First-principles data

Calculations on the band of the Si-O stretch of OH bonded to Si (mixed with the bend of OH bonded to Si; motion of the slab's own bonds; 5 modes per cell) at the reacting site after the step O-H* + HfCl4 → O-HfCl3* + HCl on silicon (111) surface terminated with one OH group per outermost atom (1.2 nm² supercell) with DFT-PBEsol (remark: not checked against measurements; an idealized termination; the product may have lower forms) yield an IR intensity per cell with the field normal to the surface of 120 km/mol.